r2SCAN run on titania (TiO2) (I41/amd), anatase, tension in the [100] direction, remaining stresses allowed to relax (remark: past the first instability in r2SCAN) finished: true tensile stress at 5% strain = 11.3 GPa, true tensile stress at 7.5% strain = 15.8 GPa, true tensile stress at 10% strain = 19.3 GPa, true tensile stress at 12.5% strain = 22.0 GPa, true tensile stress at 15% strain = 23.7 GPa, true tensile stress at 17.5% strain = 24.8 GPa
r2SCAN run on vanadium at the Σ5 (210)[001] symmetric tilt grain boundary in bcc molybdenum, replacing the most tightly squeezed molybdenum atom, one solute atom for every 0.89 nm² (remark: this method missed its lab check) finished: segregation energy relative to a substitutional site in bulk Mo (negative = favorable segregation) = 0.00 eV
HSE06 ΔSCF on r2SCAN+rVV10 geometries run on hydroxylated m-HfO2(-111) with 2.3 terminal OH, 2.3 bridging OH and 2.3 H2O per nm², surface Hf atom (bonded to 6 O; 2.3 Å below the adsorbate-free surface's top heavy atom) beside intact adsorbed Hf(NMe2)4, adsorbate coverage of 0.76 per nm² (remark: its lab check passed, but had no case like this; at best metastable, as a reacted form is lower; a bond of the surface opens; less sure for a transition metal in a compound) finished: Hf 4f7/2 binding energy shift relative to the substrate peak = 0.10 eV
r2SCAN with half a core hole run on non-crystalline In–Ga–Zn oxide with [In]:[Ga]:[Zn] = 3:2:1, O atom (neighbours Ga at 1.81 Å (which has 4 O), In at 2.07 Å (5 O), In at 2.13 Å (6 O); 3.73 Å from the defect) at an O vacancy (charge 0; the missing O was bonded to 2 In, 1 Ga and 1 Zn; nearest metals Ga at 1.5 Å, In at 2.1 Å, In at 2.6 Å, Zn at 2.9 Å and Zn at 3.0 Å), 1 eV broadening, energies calibrated against the measured ZnO peak (remark: not checked against measurements; a learned potential made the glass) finished: O K-edge absorption cross section at the 1st of 4 peaks = 0.82 Mb, X-ray absorption cross-section σ at the 2nd of 4 O K-edge peaks = 0.81 Mb, σ_abs at the 3rd of 4 O K-edge peaks = 0.75 Mb, peak absorption cross section σ_peak at the oxygen K edge (4th peak out of 4) = 0.87 Mb